Simulation summary

We ran QSGW on potassium calcium hafnium sulfide (K2CaHfS4) in P2/m, No. 10 and found that its calculated minimum vertical band gap is 3.279 eV.
We ran HSE on HgZn3STe3 in P3m1 and found that its calculated minimum vertical band gap is 0.525 eV.
When AlGa2P2As in Cm, No. 8 (+1.6% axial strain in the [100] direction) is calculated with HSE, the calculated minimum vertical band gap is 2.132 eV.
When LiRbSeO4 in F-43m, No. 216 is calculated with HSE, the calculated minimum vertical band gap is 5.950 eV.
We ran DFT-LDA on tin carbide (SnC) in P3m1, No. 156 (+2.4% biaxial strain parallel to (0001)) and found that its calculated minimum vertical band gap is 0.534 eV.
We ran HSE on SnHg6S3Te4 in Cm and found that its calculated minimum vertical band gap is 1.120 eV.
We ran DD-RSH-CAM on Mg2PN3 in Cmc21 and found that its calculated minimum vertical band gap is 6.910 eV.
We ran r2SCANh on SnHgZn3S3Te2 in Cm and found that its calculated minimum vertical band gap is 1.807 eV.